Ga5As4Sb (space group Cm), +1.5% uniaxial strain along [010] by PET-OMat-S (machine-learned potential) => elastic strain energy 1.591 meV atom⁻¹, uniaxial normal stress (compression negative) 1.340 GPa
SnPbSi2Ge4 (space group I-4), +1% biaxial strain in the (001) plane by LDA => volume 24.2 Å³/atom
A15 Nb3Ga (space group Pm-3n) by GGA-PBE => heat of formation -0.19 eV atom⁻¹
Al5BN6 (space group P3m1), at 2.5 GPa by GGA-PBEsol => CBM effective mass 0.36 m_e
Cs2O6IBr (space group Cm) by r2SCAN+D4 => CBM effective mass 0.65 m_e
Al2SeS (space group P-6m2, hexagonal) by HSE06@PBE => computed lowest direct band-gap energy E_dir 3.112 eV
HgAs2O6 (space group P-31m, trigonal) by r²SCAN => computed band-gap energy 1.44 eV
Re2S2SeTe (space group P3m1, trigonal) by GGA-PBE => net magnetization 0.05 μB per atom
InScZnO4 (space group R3m, rhombohedral), -1% biaxial strain in the (0001) plane by LDA => computed lowest direct band-gap energy E_dir 1.937 eV
InSc2Al3N6 (space group Amm2, orthorhombic) by PET-OMAD-S+D3(BJ) (machine-learned potential) => Voigt–Reuss–Hill shear modulus 155.4 GPa, modulus of elasticity (Hill average) 382.5 GPa, isotropic Poisson ratio (VRH) 0.231, speed of sound (longitudinal, polycrystalline) 9.264 km/s, polycrystalline shear wave velocity 5.481 km/s, elastic Debye temperature θD 842.1 K
CdNaO2 (space group P4/mmm, tetragonal) by revPBE => average DOS within approximately ±0.2 eV of the Fermi level 0.983 states/eV per atom, average Fermi velocity 1.947 10⁵ m/s
Na3K2F5 (space group R-3m, rhombohedral) by GGA-PBEsol => computed lowest direct band-gap energy E_dir 6.042 eV
Cd6HgSeTe6 (space group Cm, monoclinic) by r²SCAN => mass density 5.943 g/cm³, mean nearest-neighbor separation 2.789 Å, cell parameter a 19.99 Å, cell length b 4.603 Å, c-axis length 11.26 Å, conventional unit cell angle β 111.9 deg
B8 magnesium telluride, at 3 GPa by PBE+D3 => H − HWZ -128.1 meV atom⁻¹
HfZrN2 (space group P4/mmm, tetragonal), +1.6% biaxial strain in the (001) plane by PET-MAD-S 1.6 (machine-learned potential) (remark: without LO-TO splitting) => highest-frequency Γ mode without LO–TO splitting 500 cm-1
Pt2GaSb (space group Pmn2_1, orthorhombic) by TPSS => average DOS within approximately ±0.2 eV of the Fermi level 0.254 states/eV per atom